Calculated properties

When SrCaPb2TeS3 [Pm, monoclinic] (lattice parameters set to SrCaSn2TeS3 values) is calculated with rev-vdW-DF2, the calculated bandgap is 1.58 eV.
We ran DFT (PBEsol) on NbVN2 (niobium vanadium nitride) [Pmc2_1, orthorhombic] and found that its average volume per atom is 9.5 Å^3/atom.
We ran mBEEF on Sc3Al intermetallic [Pm-3m, cubic] and found that its heat of formation is -0.24 eV atom⁻¹.
We ran mBEEF on Ga4NPAs2 [P-42m, tetragonal] and found that its electronic density of states near the Fermi level (within about 0.2 eV) is 0.057 states/eV per atom.
When BaMg2AgAl intermetallic [I4mm, tetragonal] is calculated with PET-OMat-S (machine-learned potential), the bulk elastic modulus is 32 GPa.
When TiGeO4 [I-4m2, tetragonal] (+1% (001) biaxial strain) is calculated with rigid-ion Morse (force field), the average volume per atom is 10.9 Å^3/atom.
When WV2N (tungsten vanadium nitride) [C2/m, monoclinic] is calculated with mBEEF (remark: doubtful: it includes the strain energy of another functional's geometry), the heat of formation is -0.56 eV atom⁻¹.
When cadmium(II) selenide [R3m, rhombohedral] (lattice parameters set to CdS values) is calculated with r2SCAN meta-GGA (remark: without LO-TO splitting), the highest Γ-point phonon frequency is 231 cm^-1.
We ran SOGGA on SnCuGe [F-43m] and found that its heat of formation is 0.03 eV atom⁻¹.
When MgAl2Se4 (magnesium aluminum selenide) [Cccm, orthorhombic] is calculated with MACE-MPA-0 (machine-learned potential), the average volume per atom is 24.3 Å^3/atom.
We ran DFT (PBEsol) on Au2GaSb (gold gallium antimonide) [R-3m, rhombohedral] (remark: without LO-TO splitting) and found that its highest Γ-point phonon frequency is 163 cm^-1.
When TiRh3 intermetallic [Pm-3m, cubic] is calculated with HSE06 hybrid DFT, the lowest optical-branch frequency at the BZ center (negative for an imaginary mode) is 169.8 cm^-1.
When HfPdNi2Ge2 (hafnium palladium nickel germanide) [P4mm, tetragonal] is calculated with PET-OMat-S (machine-learned potential), the average volume per atom is 14.9 Å^3/atom.
When ZrHfRu2 [Fm-3m] (on the lattice of ZrNbRu2) is calculated with PBEsol+SOC, the electronic density of states near the Fermi level (within about 0.2 eV) is 0.228 states/eV per atom and the average Fermi velocity is 4.676 10⁵ m/s.
When BaSi2 [P63/mmc] is calculated with r2SCAN meta-GGA, the density ρ is 4.231 g/cm^3, the mean NN distance is 2.721 angstrom, the length of lattice vector a is 4.036 angstrom, the lattice parameter c is 10.77 angstrom and the mean distance between the barium site and the 12 closest atoms is 3.567 angstrom. When BaSi2 (orthorhombic BaSi2 type, Pnma) is measured, the density is 3.68 g/cm³.
When ordered AlAs0.2Sb0.8 [R3m, rhombohedral] (+3% [1-100] uniaxial strain) is calculated with rMGGAC, the calculated bandgap is 1.28 eV.